Sc2InAlN4 (Pmmm), under 5 GPa pressure by HSE06 => computed band gap 2.0 eV
Ti3NbN4 (R-3m) by PET-OMat-S (machine-learned potential) => ΔHf -1.6 eV per atom
SrYGaO4 (I4mm), under 16 GPa pressure by LDA => electron effective mass 0.54 mₑ
cobalt (Co) (Fm-3m) by PBEsol => ρ 9.416 g/cm³, nearest-neighbor distance averaged over all atoms 2.450 angstrom, a-axis length 3.464 angstrom, mean Co-site bond distance (CN = 12) 2.450 angstrom; vs observed: density = 8.8 g/cm³ (fcc, 298 K), a = 3.54 Å (fcc, 298 K)